formula; space group; case; theory; remark; spin-spin contribution to the zero-field splitting D [MHz]; magnitude of the zero-field splitting parameter E (spin-spin contribution only) [MHz]
zinc-blende GaP; No. 216; S incorporated on the P sublattice neighboring a Ga vacancy, charge state 0, S = 1, approximately C_3v symmetry; DD-PBE0 on HSE06 geometries; "such values missed their lab check; not corrected for spin contamination"; 811; 0.00
rock-salt MgO; -; Li incorporated on the Mg sublattice neighboring N incorporated on the O sublattice, charge 0, S = 1, approximately C2v symmetry; PBEsol on HSE06 geometries; "such values missed their lab check; not corrected for spin contamination"; 29155; 156
alpha-quartz SiO₂; -; Hf incorporated on the Si sublattice neighboring N incorporated on the O sublattice, +1 charge state, S = 1, near-C1 symmetry; DD-PBE0 on HSE06 geometries; "such values missed their lab check; not corrected for spin contamination"; 53466; 163
4H-SiC; P63mc; Mg on Si's site next to vanadium (V, which isn't a vacancy) on Si's site, 4H polytype, charge +1, spin 1, on the hexagonal site of Si and the quasi-cubic site of Si, about Cs symmetry; DD-PBE0 on HSE06 geometries; "such values missed their lab check; not corrected for spin contamination"; 1335; 186
bixbyite In₂O₃; -; N incorporated on the O sublattice neighboring N incorporated on the O sublattice, +2 charge state, S = 1, near-C2 symmetry; PBEsol on HSE06 geometries; "such values missed their lab check; not corrected for spin contamination"; 16413; 154
cubic Y₂O₃; No. 206; N incorporated on the O sublattice neighboring an Y vacancy, spin-1 defect with charge 0, at the yttrium site surrounded by 6 oxygen atoms at an average of 2.28 Å, symmetry close to C1; r²SCAN on HSE06 geometries; "such values missed their lab check; not corrected for spin contamination"; 38508; 213